{"compound": "reaction Al(CH3CH(CH2)CH3)(Cp)* → Al(Cp)* + CH3CH(CH2)CH3* on Al-terminated γ-TiAl(110)", "method": "RPBE//rev-vdW-DF2", "remark": "this method puts whole depositions too far uphill", "reaction energy E_rxn, non-interacting separate adsorbates [eV]": -0.36}